First-principles data

Formula & Space group & Functional & Result \\
\hline
FePTe$_3$ & C2/m, monoclinic & rVV10 & lattice parameter along the a axis 6.826 angstrom; lattice parameter b 11.88 angstrom; unit-cell parameter c 6.702 angstrom; density 6.102 g/cm³; ⟨d$_{NN}$⟩ 2.517 angstrom; conventional-cell β 109.8 ° \\
ThHfSi$_2$O$_8$ & I$\bar{4}$m2, tetragonal & r2SCAN & lattice parameter along the a axis 6.889 angstrom; unit-cell parameter c 6.127 angstrom \\